Computed values

## Y3Si6N11 [P4bm], at 1.5 GPa
r²SCAN results
direction-averaged hole mass mh (harmonic mean): 1.553 m₀

## MgCd₂ZnSe₄ (magnesium cadmium zinc selenide) [No. 8]
r²SCAN results
direction-averaged hole mass mh (harmonic mean): 0.337 m₀

## CaCO₃ (calcium carbonate) [No. 62], +1.6% biaxial strain in the (001) plane
PBE results
remark: doubtful
direction-averaged hole mass mh (harmonic mean): 2.931 m₀

## MgLaLuO₄ (magnesium lanthanum lutetium oxide) [No. 107]
r2SCAN+rVV10 results
direction-averaged hole mass mh (harmonic mean): 2.476 m₀

## Cu₂BiGaO₄ (copper bismuth gallium oxide) [No. 164]
LDA results
direction-averaged hole mass mh (harmonic mean): 1.790 m₀

## Li₂PbGeSe₄ [No. 82]
PBEsol results
direction-averaged hole mass mh (harmonic mean): 0.796 m₀

## SnS₂ (stannic sulfide), 2D sheet
PBEsol results
direction-averaged hole mass mh (harmonic mean): 0.447 m₀

## ordered Sn₀.₅Ge₀.₅O [No. 129]
LDA results
remark: doubtful
direction-averaged hole mass mh (harmonic mean): 0.674 m₀

## Mg3Zn5O8 [Pm], +2.25% shear strain between [001] and [010]
PBE results
remark: doubtful: the differences between the cells may be largely numerical noise or rounding
direction-averaged hole mass mh (harmonic mean): 0.749 m₀

## ScBa₂TaO₆ (scandium barium tantalum oxide) [No. 25]
PBEsol results
remark: doubtful
direction-averaged hole mass mh (harmonic mean): 1.600 m₀

## LiInSe₂ (lithium selenoindate) [No. 166]
PBEsol results
remark: doubtful
direction-averaged hole mass mh (harmonic mean): 0.542 m₀

## HfZr₂TiO₈ (hafnium zirconium titanium oxide) [No. 25]
mBJ results
remark: doubtful
direction-averaged hole mass mh (harmonic mean): 1.628 m₀

## GaAlB₂N₄ [No. 8], -3% biaxial strain in the (100) plane, other dimensions held
r2SCAN+D3(BJ) results
direction-averaged hole mass mh (harmonic mean): 0.743 m₀
strain energy: 34.35 meV/atom
average in-plane stress (tensile positive): -23.47 GPa

## GeSi3O8 [C2]
PBEsol results
direction-averaged hole mass mh (harmonic mean): 2.417 m₀

## SnPbO₂ (tin lead oxide) [No. 36]
LDA results
direction-averaged hole mass mh (harmonic mean): 1.295 m₀

## Al₃B₅N₈ [No. 38], at 2 GPa
rev-vdW-DF2 results
remark: doubtful
direction-averaged hole mass mh (harmonic mean): 1.109 m₀

## BN [Fmm2]
rev-vdW-DF2 results
direction-averaged hole mass mh (harmonic mean): 0.925 m₀

## HfZrSn2O8 [Cmm2]
PBEsol results
direction-averaged hole mass mh (harmonic mean): 1.772 m₀

## ordered SnS₀.₅Se₀.₅ [No. 38], on the lattice of Pb2SSe
r2SCAN+rVV10 results
remark: doubtful
direction-averaged hole mass mh (harmonic mean): 0.241 m₀

## Zn₄SSeTe₂ [No. 6]
PBE+D3 results
direction-averaged hole mass mh (harmonic mean): 0.183 m₀

## Mg4SSeTe2 [Pm], at 1.5 GPa
PBE results
remark: doubtful
direction-averaged hole mass mh (harmonic mean): 0.626 m₀

## YNbO₄ (yttrium orthoniobate) [No. 119], +2% uniaxial strain along [110]
r²SCAN results
remark: doubtful
direction-averaged hole mass mh (harmonic mean): 2.801 m₀

## Mg₃Zn₄O₇ (magnesium zinc oxide) [No. 160], R3m order with 29% unlike pairs
PBE results
direction-averaged hole mass mh (harmonic mean): 0.832 m₀

## HfGeO₄ (hafnium germanate) [No. 65], +1% biaxial strain in the (001) plane
PBE results
direction-averaged hole mass mh (harmonic mean): 1.720 m₀